{"formula": "Nb3Ge(111) [Pm-3n] on HfSe2(0001) [P-3m1]", "xc": "r2SCAN+rVV10", "minimum atom–atom distance between film and substrate [Å]": 2.63, "interfacial dipole shift [eV]": -1.35}
{"formula": "CaMg2N2(10-11) [P-3m1] on CuGaSe2(101) [I-42d]", "xc": "r2SCAN+rVV10", "work of separation [J/m²]": 0.800, "minimum atom–atom distance between film and substrate [Å]": 1.90, "interfacial dipole shift [eV]": -1.58}
{"formula": "BeSe(111)B [F-43m] on BaTiF6(11-20) [R-3m], lattice match 4", "xc": "r2SCAN+rVV10", "work of separation [J/m²]": 0.610, "minimum atom–atom distance between film and substrate [Å]": 1.54, "interfacial dipole shift [eV]": 1.63}
{"formula": "GaN(0001)A [P63mc]/Ca2SnO4(010) [Pbam] heterointerface", "xc": "r2SCAN+rVV10 with HSE06 band edges", "valence band offset of the film with respect to the substrate [eV]": 1.05, "conduction band offset of the film with respect to the substrate [eV]": -0.221}
{"formula": "Ag(111) [Fm-3m] on YPO4(110) [I41/amd]", "xc": "r2SCAN+rVV10", "remark": "this method failed a lab check: work of separation", "work of separation [J/m²]": 0.584}
{"formula": "Zn(0001) [P63/mmc] on ThSiO4(110) [I41/amd], lattice match 2", "xc": "r2SCAN+rVV10", "minimum atom–atom distance between film and substrate [Å]": 2.13, "interfacial dipole shift [eV]": 0.502}
{"formula": "Ba3MgNb2O9(11-20) [P-3m1]/ZrO2(110) [Fm-3m] heterointerface", "xc": "r2SCAN+rVV10 with HSE06 band edges", "valence band offset of the film with respect to the substrate [eV]": -0.162, "conduction band offset of the film with respect to the substrate [eV]": -0.899}
{"formula": "AlP0.9375As0.0625/Ga0.75In0.25P heterojunction grown on GaAs(110)", "xc": "HSE06 + SOC", "conduction band offset of the second layer with respect to the first layer [eV]": 0.334, "valence band offset of the first layer with respect to the second layer [eV]": -0.453, "calculated band gap of the first layer [eV]": 2.02, "calculated band gap of the second layer [eV]": 1.90}